Simulation summary

## reaction MoHCp(CO)3* → MoH(CO)3* + (Cp)* on Mo(110) precovered with 11.4 O per nm², periodic surface cell of 1.75 square nanometres
rev-vdW-DF2 results
remark: this method missed its lab check on clean surfaces' barriers; the layer has a lower arrangement that the search missed; the barrier may be far too high, as the path may not begin at the reactant's lowest pose; the layer rearranges into a higher form than its reference, and a lower one may exist; DFT didn't follow the whole path; the clean surface's value is doubtful
change in apparent activation energy relative to the clean surface, both measured from the gas phase: 4.35 eV

## α-quartz SiO2(0001) with 9.7 geminal silanols per nm², etch step (*O)SiF3 + FNO(g) → *ONO + SiF4(g) (FNO breaking the last Si-O back bond; once the site has reacted with 1 HF), 1.44 nm² cell
transition-state theory on HSE06-D3(BJ)//r²SCAN+rVV10 results
remark: r2SCAN+rVV10 missed its lab check on barriers; a lower path may exist
log10 of the rate of passage through the TS in s⁻¹ per free site from the gas-phase reactant at 1 Torr and 25 °C: -17.0
log10 of the rate of passage through the TS in s⁻¹ per free site from the gas-phase reactant at 1 Torr and 250 °C: -9.5
log10 of the rate of passage through the TS in s⁻¹ per free site from the gas-phase reactant at 1 Torr and 600 °C: -5.4

## gas-phase reaction Sc(N(CH₃)₂)3 + H → Sc(CH₃NCH₂)(N(CH₃)₂)2 + H₂
PW6B95-D3(BJ)//ωB97X-D3(BJ) results
remark: the same calculation in ωB97M-V missed its lab check on activation energies
Δ‡H at 298 K (doublet PES, referenced to separated reactants): -42.3 kJ mol⁻¹

## CoSn in P6/mmm, slip by [0001] on (11-20), between atomic planes 1.31 Å apart
RPBE on r²SCAN geometries results
remark: not checked against measurements; a lower, probably false magnetic state was set aside
γ_us (normal relaxation only): 1839 mJ/m²

## interstitial H near the interface of Al2O3 on In-terminated InP(001), 1.7 Å into the InP from interface 2, the lower cation-terminated (001) face of InP against Al2O3, bonded to 1 P at charge +1, bonded to 1 P at charge -1
r2SCAN meta-GGA results
remark: one site in one model; one charge is only metastable; its depth differs with its charge; the same calculation in HSE06 missed its lab check
E_t − E_v (+1/-1), InP: 1.14 eV
E_t − E_v (0/-1), InP: 1.08 eV

## bare (110) facet of InAs, etch step SF4(g) → 2 F (each on 1 In) + SF2 (on 1 As) (SF4 breaking its S-F bond), in-plane supercell area: 1.57 nm2
rev-vdW-DF2//r²SCAN+rVV10 results
remark: not checked against measurements; the saddle may be that of another motion
activation barrier from the start of the path: 0.07 eV
ΔE_TS (relative to the separated reactants): -0.58 eV
transition-state energy relative to the final state, E_TS − E_FS: 0.86 eV

## monoclinic HfO₂ with a fluorinated (001) face carrying bridging fluorine at an areal density of 7.6 nm⁻², F atom (in C4F5; bonded to C, and to Hf of the surface) of reacted hexafluorobutadiene (split into C4F5 (on Hf and O) and F (on Hf)), adsorbate coverage of 0.95 per nm²
r²SCAN+rVV10 results
remark: one of several forms of this termination; the surface is metastable, as it has a lower form; other products may be lower
F–C bond length: 1.40 angstrom
adsorbate–surface F–Hf bond length: 2.35 angstrom
Δz above the uppermost heavy atom of the adsorbate-free surface: 1.0 angstrom

## Al₂Au in Fm-3m, vacancy-assisted bismuth migration, on the Al sublattice, in a pair with one Al vacancy
r2SCAN meta-GGA results
Bader charge on Bi at the saddle point: 0.25 e
transition-state bismuth magnetic moment: 0 μ_B
relaxation volume at the saddle point: 14.5 Å3
shortest Bi–Au separation in the transition-state geometry: 2.75 angstrom
shortest Bi–Al separation in the transition-state geometry: 3.11 angstrom

## Gd-doped polar orthorhombic HfO₂ (Pca2₁) with Gd on 6.25% of cation sites and charge-compensating vacancies on 1.56% of O sites, uniform switching through the tetragonal structure, (111) film, ε_biax = 0%, one quasirandom Hf₃₀Gd₂O₆₃ cell
DFT-LDA results
remark: not checked against measurements; the tetragonal structure is distorted
energy barrier for polarization reversal: 54.9 meV per formula unit
energy difference between the reversed and initial states at fixed dopant positions: 21.5 meV per formula unit
spontaneous polarisation along c, taken as half the switched charge: 51.6 μC cm⁻²

## β-Si₃N₄(0001) with NH₂ and NH coverages of 6.0 and 6.0 nm⁻², band of the wag of CH2 bonded to C and N (mixed with the umbrella of CH3 bonded to C; one mode per cell) at the reacting site after the step N-Hf(NH2)(NEtMe)2* + NH3 → N-Hf(NH2)2(NEtMe)* + HNEtMe (earlier: Hf(NEtMe)4 binds at N-H and loses NEtMe as HNEtMe, then NH3 replaces the grafted group's NEtMe with NH2, releasing HNEtMe), slab model with a cell area of 1.5 nm²
rev-vdW-DF2 results
remark: such values missed their lab check in r2SCAN+rVV10; the product may have lower forms
vibrational frequency in the harmonic approximation: 1351 cm⁻¹

## interstitial Ga in Si-rich a-SiN:H (13 at.% H), net charge +1, Fermi energy at midgap, cell average over ground-state sites
HSE06 on r²SCAN geometries results
remark: not checked against measurements; the glass is a bond-switching model
formation energy with μ_Ga set to the energy of an isolated Ga atom: -1.31 eV

## YAl₃ in P6₃/mmc, nearest-neighbor Nᵢ–V(Y) pair, in a hole beside the vacant site
PBEsol + defect scattering theory results
remark: not checked against measurements
Tr(Δρ_0)/(3c) (c → 0): 66.2 μΩ cm per at.%

## Fe_2 cluster on the clean W-terminated WC(0001) surface, lowest-energy structure found, unreacted with the surface
r²SCAN+rVV10 results
remark: this method missed its lab check
energy released per atom when isolated adatoms aggregate into the cluster (positive if exothermic): 0.04 eV
energy cost of splitting off one atom as an isolated adatom: 0.08 eV
energy per atom relative to the bulk metal: 0.53 eV
per-atom atomization energy of the supported cluster, to free atoms and the bare surface: 4.35 eV

## thermal ALD of Ir on Ir(100) using Ir(C₂H₄)₂(acac) and H₂O, doses: 10 Pa for 2 s then 100 Pa for 10 s, with 5 s purges, acac: acetylacetonate
a mean-field microkinetic model on RPBE//rev-vdW-DF2 (worse than guessing on published processes) results
remark: this model missed its lab check; the precursor already loosens a ligand as it lands; the model has no sink for the precursor's carbon, so any that stays limits growth; self-limited growth
net growth per cycle (GPC) of Ir at 200 °C: 0.47 atoms/nm²
net growth per cycle (GPC) of Ir at 300 °C: 0.68 atoms/nm²
net growth per cycle (GPC) of Ir at 400 °C: 0.93 atoms/nm²

## (-111)-oriented monoclinic ZrO₂ after surface hydroxylation (4.5 × 10¹⁴ OH/cm² in bridging sites), surface O atom (bonded to H and Zr, and to C of the adsorbate; 0.8 Å above the adsorbate-free surface's top heavy atom) beside intact adsorbed butanal, adsorbate coverage of 0.75 per nm²
r²SCAN+rVV10 results
remark: a bond of the surface opens
O–H bond length: 0.97 angstrom
O–Zr bond length: 2.31 angstrom
length of the O-C bond to the adsorbed species: 1.49 angstrom

## Si in Fd-3m, Na interstitial at the 90° Shockley partial dislocation, Burgers vector 1/6⟨112⟩, line along ⟨110⟩, glide plane (111), core structure: glide set, with the double-period reconstruction, one defect per 15.4 Å of line
HSE06 on r²SCAN geometries results
remark: not checked against measurements
most stable charge state at the dislocation core with the Fermi level at mid-gap: 1 e
most stable charge state in the bulk with the Fermi level at mid-gap: 1 e